With vdW-DF-cx, we obtain for LuPt5 [P6/mmm] a formation energy of -0.56 eV per atom.
With r²SCAN, we obtain for Al2CuNSe2 [#119] a formation energy of -0.82 eV per atom.
Calculations on ZrWTaS6 [#8] with LDA (remark: doubtful: it includes the strain energy of another functional's geometry) yield a formation energy of -1.30 eV per atom.
With HSE, we obtain for Zn3TiZr2 [#123] a formation energy of -0.25 eV per atom.
Calculations on PdFe7 [#47] with r²SCAN yield a formation energy of -0.02 eV per atom.
With rMS-RPBEl, we obtain for Pb3Ru7 [#12] (remark: doubtful: it includes the strain energy of another functional's geometry) a formation energy of 0.62 eV per atom.
Calculations on InBa [#2] with PET-OMat-S (machine-learned potential) yield a formation energy of -0.42 eV per atom.
With rev-vdW-DF2, we obtain for AlS2 [#2] a formation energy of -0.91 eV per atom.
With LDA, we obtain for Mn8ReW3 [#156] (remark: doubtful: it includes the strain energy of another functional's geometry) a formation energy of -0.16 eV per atom.
With HSE, we obtain for Ta2PbBaO6 [#123] (remark: doubtful: it includes the strain energy of another functional's geometry) a formation energy of -2.50 eV per atom.
With LDA, we obtain for Ga2ScY5O2 [#38] (remark: doubtful: it includes the strain energy of another functional's geometry) a formation energy of -1.66 eV per atom.
Calculations on PdNiPt8La2 [#194] with r²SCAN yield a formation energy of -0.77 eV per atom.
Calculations on VNbLi2Se4 [#187] with RPA@r²SCAN (remark: doubtful: it includes the strain energy of another functional's geometry) yield a formation energy of -1.16 eV per atom.
With HSE, we obtain for Ge3Si2C [#156] (remark: doubtful: it includes the strain energy of another functional's geometry) a formation energy of 0.44 eV per atom.
With LDA, we obtain for Co5Y [#191] (remark: doubtful: it includes the strain energy of another functional's geometry) a formation energy of -0.10 eV per atom.
With GGA-PBEsol, we obtain for NiIrMo2Si2 [#216] a formation energy of -0.11 eV per atom.
With HSE, we obtain for NaIBr6 [P-1] (remark: doubtful: it includes the strain energy of another functional's geometry) a formation energy of -0.50 eV per atom.
Calculations on V4CuTe8 [F-43m] with r²SCAN yield a formation energy of -0.46 eV per atom.
Calculations on Pt10TiHf [#12] with BEEF-vdW (remark: doubtful: it includes the strain energy of another functional's geometry) yield a formation energy of -0.64 eV per atom.
With HSE, we obtain for W2ZrPd4Ge2Si2 [Immm] a formation energy of -0.43 eV per atom.
With SCAN, we obtain for Ti2MgC [#166] (remark: doubtful: it includes the strain energy of another functional's geometry) a formation energy of -0.58 eV per atom.
With BEEF-vdW, we obtain for GaAl2Zn3Au3Ta3 [#2] (remark: doubtful: it includes the strain energy of another functional's geometry) a formation energy of -0.10 eV per atom.
Calculations on RbSbF4 [#5] with LDA (remark: doubtful: it includes the strain energy of another functional's geometry) yield a formation energy of -2.71 eV per atom.
Calculations on SnAg4GeSe2Te4 [#8] with GGA-PBEsol yield a formation energy of -0.07 eV per atom.